Simulation summary

| formula | system | method | remark | lower bound on the imaginary frequency of the transition state [cm-1] |
|---|---|---|---|---|
| hydroxylated anatase TiO2(001), with 4.7 terminal OH per nm² | reaction O-Ti(NEtMe)3* + H2O → O-Ti(NEtMe)2(OH)* + HNEtMe (co-reactant's ligand exchange; following O-H* + Ti(NEtMe)4 → O-Ti(NEtMe)3* + HNEtMe; the grafted Ti is bonded to one O of the surface), 1.28 nm² cell | r²SCAN+rVV10 | the saddle covers only a later part of the step; the starting surface has a lower form | 314 |
| OH-covered a-SiO2 with 4.1 OH nm⁻² | reaction O-Si(OMe)3* + H2O → O-Si(OH)(OMe)2* + MeOH (co-reactant's ligand exchange; following O-H* + Si(OMe)4 → O-Si(OMe)3* + MeOH; the grafted Si is bonded to one O of the surface), in-plane supercell area 1.45 nm² | r²SCAN+rVV10 | one patch of a glass that a learned potential made | 424 |
| clean c(4×4)β-reconstructed AlAs(001) surface | reaction Al(CH3)3(g) → Al(CH3)2* + CH3* (dissociative adsorption) at the two atoms of one dimer (bare As and bare As), middle dimer of its block, 1.28 nm² cell | r²SCAN+rVV10 | so low a frequency is only rough | 82 |
| Si(110), with one H on each top Si atom | etch step Cl2(g) → Cl (on the site's neighbour Si) + Cl (on the site's own Si), with the surface's Si-Si parted (the first reaction of Cl2 near the Si-Si back bond of (*Si)(*SiH)2SiH), 1.25 nm² cell | r²SCAN+rVV10 | so low a frequency is only rough | 130 |